Relaxed structures from a DFT study of these cases:
- cleavage on the (001) plane of Cu3Sn (Pmmn); D0a structure, axes b < c < a
- the (001) surface of Cu3Sn (Pmmn); D0a structure, axes b < c < a, cut between atomic planes 1.51 Å apart, with Sn outermost on both sides

They can include metastable forms, forms that only their symmetry keeps from distorting, and reference structures, such as a clean host or a free molecule. Many lattices were held, and may come from another functional. Learned potentials proposed many of the starting structures, and made any amorphous part.

The crystal (Cu3Sn), relaxed in r2SCAN with the lattice free:
{"group": "Pmmn", "origin": 2, "cell": {"a": 4.285, "b": 5.471, "c": 4.781}, "sites": [["Cu", "2b", 0.25, 0.75, 0.7009], ["Cu", "4e", 0.25, 0.0031, 0.1551], ["Sn", "2a", 0.25, 0.25, 0.658]]}

A slab (24 Cu and 8 Sn atoms), relaxed in r2SCAN with the first 8 atoms held:
32
Lattice="4.2846 0 0 0 5.471 0 0 0 30.1" pbc="T T F"
Sn 4.284 0 13.438
Cu 4.284 2.735 13.643
Cu 2.142 1.384 14.331
Cu 2.142 4.086 14.331
Cu 4.284 1.351 15.815
Cu 4.284 4.12 15.815
Cu 2.142 0 16.503
Sn 2.142 2.735 16.708
Cu 4.284 1.291 6.551
Cu 4.284 4.18 6.551
Sn 2.142 2.735 6.863
Cu 2.142 0 7.03
Sn 4.284 0 8.824
Cu 4.284 2.735 8.857
Cu 2.142 1.461 9.484
Cu 2.142 4.01 9.484
Cu 4.284 1.39 11.081
Cu 4.284 4.081 11.081
Cu 2.142 0 11.648
Sn 2.142 2.735 11.938
Sn 4.284 0 18.208
Cu 4.284 2.735 18.498
Cu 2.142 1.345 19.065
Cu 2.142 4.126 19.065
Cu 4.284 1.274 20.662
Cu 4.284 4.196 20.662
Cu 2.142 0 21.288
Sn 2.142 2.735 21.322
Cu 4.284 2.735 23.116
Sn 4.284 0 23.283
Cu 2.142 1.444 23.595
Cu 2.142 4.026 23.595

A slab (24 Cu and 8 Sn atoms), relaxed in r2SCAN with the first 8 atoms held:
32
Lattice="4.2846 0 0 0 5.471 0 0 0 30.1" pbc="T T F"
Cu 0.001 1.351 13.408
Cu 0.001 4.12 13.408
Cu 2.144 0 14.096
Sn 2.144 2.735 14.302
Sn 0.001 0 15.812
Cu 0.001 2.735 16.018
Cu 2.144 1.385 16.706
Cu 2.144 4.086 16.706
Sn 0.001 0.008 6.142
Cu 0.001 2.742 6.591
Cu 2.144 1.402 7.111
Cu 2.144 4.086 7.11
Cu 0.001 1.312 8.621
Cu 0.001 4.172 8.62
Cu 2.144 0.008 9.26
Sn 2.144 2.743 9.509
Sn 0.001 0.001 11.037
Cu 0.001 2.737 11.218
Cu 2.144 1.394 11.918
Cu 2.144 4.079 11.919
Cu 0.001 1.343 18.198
Cu 0.001 4.128 18.199
Cu 2.144 5.47 18.899
Sn 2.144 2.736 19.074
Sn 0.001 0.003 20.607
Cu 0.001 2.739 20.845
Cu 2.144 1.436 21.492
Cu 2.144 4.044 21.495
Cu 0.001 1.352 23
Cu 0.001 4.127 22.997
Cu 2.144 0.003 23.518
Sn 2.144 2.739 23.977

The crystal (Cu3Sn), relaxed in PBEsol with the lattice free:
{"group": "Pmmn", "origin": 2, "cell": {"a": 4.263, "b": 5.437, "c": 4.765}, "sites": [["Cu", "2b", 0.25, 0.75, 0.2008], ["Cu", "4e", 0.25, 0.0028, 0.6551], ["Sn", "2a", 0.25, 0.25, 0.1567]]}

The crystal (Cu3Sn), relaxed in RPBE with the lattice free:
{"group": "Pmmn", "origin": 2, "cell": {"a": 4.384, "b": 5.606, "c": 4.918}, "sites": [["Cu", "2b", 0.25, 0.75, 0.202], ["Cu", "4e", 0.25, 0.0029, 0.655], ["Sn", "2a", 0.25, 0.25, 0.1567]]}
